Computed values

Calculations on the aluminum boride Al2B5 (space group C2/m) (spin-orbit: if heavy) with DFT (r2SCAN) yield a logarithmically averaged phonon energy ħω_log of 57.0 meV, a clean-limit London penetration depth (r2SCAN, with any spin-orbit correction) of 34 nm, a coherence length ξ of the defect-free superconductor from r2SCAN, with any correction for spin-orbit interaction of 978 nm, a r2SCAN Fermi-surface spread of the superconducting gap Δk, including any spin-orbit correction of 62 % and a λ⟨ω²⟩ (r2SCAN, with any SOC correction) of 2138 meV². With DFT (r2SCAN), we obtain for Mn2HF3 (space group P21/c) a density of 3.75 g/cm³, an energy relative to competing phases of 54 meV per atom and an energy of cohesion of 4.03 eV/atom. Calculations on the (111) surface of Nb6PtAl (space group Pm-3) with DFT (r2SCAN) yield an E_surf of 2.26 J m-2. Calculations on the magnesium hafnium nitride Mg3Hf2N4 (space group R-3m) (wavelength: 633, thickness: 10) with DFT-PBEsol yield a CIELAB a* − b* of 19. Calculations on Y2Hf3O9 (space group P-1) with DFT (r2SCAN) yield a net spin moment of 0.00 Bohr magnetons per atom. Calculations on Ca7(CN2)3F8 (space group C2/m) (gap: own, wavelength: 589, thickness: 500) with DFT (r2SCAN) yield a calculated absorption onset relative to the band gap of 0.74 eV, a calculated Kane energy EP of the lowest direct interband transition of 0.17 eV, an index of refraction at 589 nm of 1.69 and a birefringence at a wavelength of 589 nm of 0.342. Calculations on HgCd3GeTe6 (space group P-421m) with DFT (r2SCAN) yield a max. principal κL (300 K, BTE, r2SCAN) of 1.22 W/m-K. With time-dependent LDA, we obtain for the thorium sulfide Th2S3 (space group Pnma) a main EELS peak energy (TDDFT) of 26.8 eV. With DFT (r2SCAN), we obtain for KPo4Te3 (space group Pm-3m) a reflectance contrast between polarisations at 633 nm of 0 points. Calculations on the lanthanum actinium aluminum oxide LaAc3Al4O12 (space group P4/mmm) with hybrid DFT (HSE06) yield a formation energy per atom of -3.42 eV/atom. With vdW-DF3-opt2, we obtain for the lutetium sulfide LuS2 (space group Pnma) a formation energy per atom of -1.75 eV/atom. With strained cells' stresses (r2SCAN+rVV10), we obtain for CsInSb2As2 (space group C2221) (temperature: 600, bands: hse06, carriers: electrons, doping: 19) a longitudinal elastic modulus (AMSET input) of 36 GPa.